Calculated properties

Compound  Space group  Functional  Remark  Mixing energy relative to VO2 and HfO2 in the P42/mnm structure [meV/atom]
HfV3O8 (hafnium vanadium oxide)  Immm  SevenNet-0 (machine-learned potential)  doubtful: the cell and its end members may not have kept one structure  20.02